Calculated properties

Within PBEsol ΔSCF on r2SCAN+rVV10 geometries, a surface Hf atom (bonded to 5 O, and to C of the adsorbate; 0.8 Å below the adsorbate-free surface's top heavy atom) beside intact adsorbed AlMe3 on bare m-HfO2(001) surface (coverage = 0.95/nm2) (remark: its lab check passed, but had no case like this; the surface is metastable, as it has a lower form; its calibration, in a metal, may not carry over; at best metastable, as a reacted form is lower; less sure for a transition metal in a compound) is found to have a Hf 4f7/2 binding energy (referenced to the vacuum level of the adsorbate-free surface, calibrated to one measured line) of 21.86 eV.

A Hf atom (in C7H12HfNO; bonded to O, N and 5 C, and to 3 O of the surface) of the adsorbed product of the step O-Hf(C5H5)(NMe2)2* + H2O → O-Hf(C5H5)(NMe2)(OH)* + HNMe2 (earlier: HfCp(NMe2)3 binds at O-H and loses NMe2 as HNMe2) on hydroxylated monoclinic ZrO2(001), with 7.5 bridging OH per nm² (coverage 0.93 per nm²) was studied in HSE06 ΔSCF on r2SCAN+rVV10 geometries (remark: its lab check passed, but had no case like this; its calibration, in a metal, may not carry over; the product may have lower forms; less sure for a transition metal in a compound), where its Hf 4f7/2 binding energy (referenced to the vacuum level of the adsorbate-free surface, calibrated to one measured line) equals 21.43 eV.